DFT results

Compound  Space group  Case  Method  Remark  Result
Cs  Im-3m  -  r2SCAN meta-GGA  -  average DOS within approximately ±0.2 eV of the Fermi level 1.181 states/eV per atom; mean carrier speed at the Fermi energy 6.133 10⁵ m/s
NiMn  R-3m  -  DFT (PBE)  doubtful  average DOS within approximately ±0.2 eV of the Fermi level 1.639 states/eV per atom; mean carrier speed at the Fermi energy 2.807 10⁵ m/s
TlAsGe2N4  I-4  at 4 GPa  DFT (PBEsol)  doubtful: the average over energy may be far from the value at the Fermi level itself, and can even change the other way  average DOS within approximately ±0.2 eV of the Fermi level 0.668 states/eV per atom
rhodium disulphide (RhS2)  Pnnm  -  DFT (PBEsol)  -  average DOS within approximately ±0.2 eV of the Fermi level 0.712 states/eV per atom